Computed values

According to HSE06 ΔSCF on r2SCAN geometries, a Ga atom (neighbours O at 1.81, 1.82, 1.82 and 1.90 Å; nearest metal Ga at 2.67 Å; 2.28 Å from the defect) at interstitial H (charge +1; as a hydroxyl; nearest metals Ga at 2.3 Å, In at 2.6 Å, Ga at 2.7 Å, In at 2.9 Å and In at 2.9 Å) in indium gallium oxide (amorphous, 1 In per 5 Ga) (remark: not checked against measurements; a learned potential made the glass; without the cell's charged background, about 0.2 eV higher per unit of positive charge) has a ΔBE(Ga 2p) relative to the Ga mean in the defect-free film of 0.37 eV.
At the DFT-PBEsol level, the band of the Si-O stretch of O bonded to Ru and Si (mixed with the Si-O stretch of OH bonded to Si; one mode per cell) at the reacting site after the step O-Ru(C5H5)* + HCOOH → O-Ru(O2CH)* + CpH (earlier: RuCp2 binds at O-H and loses Cp as CpH) on alpha-cristobalite SiO2 (101) surface carrying 4.9 × 10¹⁴ single silanols/cm² (1.6 nm² cell) (remark: such values missed their lab check in r2SCAN+rVV10; the product may have lower forms) shows a wave number (harmonic) of 920 cm-1.
At the r2SCAN+rVV10 on rescaled rev-vdW-DF2 geometries level, H occupying interstitial sites beneath the TiN(100) surface (the most weakly bound atom of an adsorbed layer of 9.8 H atoms/nm² (7 per cell), with the others left on the surface, most stable site 2.15 to 4.3 Å deep) (remark: the same calculation in rev-vdW-DF2 missed its lab check on pure metals; reference state: metastable, as a structure with two adatoms bonded lies lower) shows an energy relative to the H adatom of 2.12 eV.
According to r2SCAN+rVV10, the ligand transfer F* + Si(CH3)4 → CH3* + SiF(CH3)3, which hands CH3 to a top Ga atom (originally bonded to 5 F) on amorphous-state GaF3 (1.39 nm² cell) (remark: one site of one small amorphous model) has a zero-point vibrational energy correction to the barrier from the adsorbed state of -0.01 eV, a ZPE correction to ETS (referenced to separated reactants) of -0.01 eV and a ZPE correction to the adsorption energy before reaction of 0 eV.
At the DFT-r2SCAN level, an O atom (bonded to 1 Ga and 2 Zn; 3.07 Å from the defect) at an O vacancy (charge 0; the missing O was bonded to 1 Ga and 2 Zn; nearest metals Ga at 1.5 Å, Zn at 1.6 Å, Zn at 1.8 Å, Zn at 2.9 Å and Zn at 3.8 Å) in gallium zinc oxide (amorphous, 1 Ga per 1 Zn) (remark: such values missed their lab check; a learned potential made the glass) shows a ¹⁷O quadrupole coupling C_Q (eQV_zz/h) of 4.86 MHz and an electric field gradient asymmetry parameter of 0.33.
According to LAK on r2SCAN geometries, an O atom (bonded to 1 In and 2 Ga; 2.60 Å from the defect) at an O vacancy (charge +2; the missing O was bonded to 3 In and 1 Ga; nearest metals In at 2.4 Å, In at 2.4 Å, In at 2.5 Å, Ga at 2.6 Å and Ga at 2.6 Å) in amorphous multicomponent oxide with In, Ga and Zn cations in a mole ratio of 2:3:1 (remark: such values missed their lab check; a learned potential made the glass; includes a lasting rearrangement of the glass) has a ¹⁷O quadrupole coupling C_Q (eQV_zz/h) of 5.30 MHz.
At the RPBE on r2SCAN geometries level, Sn(Zr) in zirconium diboride in P6/mmm (rich limits set by the pure elements or spontaneous vacancies, ignoring other compounds) (remark: not checked against measurements; may not be converged with the cell's size) shows a defect formation energy of dissolved Sn, Zr-rich chemical potentials, bulk Sn reference of 6.41 eV and a defect formation energy of dissolved Sn, B-rich chemical potentials, bulk Sn reference of 3.42 eV.
At the rev-vdW-DF2 level, decomposition of adsorbed AlH2(CH3) to adsorbed AlH2 and adsorbed CH3 on Al/Ru-terminated RuAl(110) (remark: this method missed its lab check; the barrier may be far too high, as the path may not begin at the reactant's lowest pose; no saddle, as the path falls straight to the products) shows an E_max(proposed path) − E(gas-phase reactant) of -2.72 eV.